Computed values

According to DFT (r2SCAN), the (100) surface of PRhZr (Pnma) (Zr-terminated, with Rh beneath) has an isotropic part of the surface stress tensor (positive for tension) of 0.0 N/m.